Calculations on the (11-20) surface of YHfN2 in R-3m (6.5 Å slab) with r²SCAN yield an E_surf of 2.6 J m⁻². Calculations on the (100) surface of Zr5Ru in C2/m (20.5 Å slab) with optB88-vdW (remark: doubtful: it includes the strain energy of another functional's geometry) yield an E_surf of 1.7 J m⁻². Calculations on a N dopant on an O site in H3OBr in R3m (on 1 of 9 sublattice sites) with rVV10 yield a net magnetic moment of the simulation cell (spin only) of 1 Bohr magnetons. With r2SCAN+D3(BJ), we obtain for Al2W5 in R-3m an atomic volume of 15 Å^3/atom.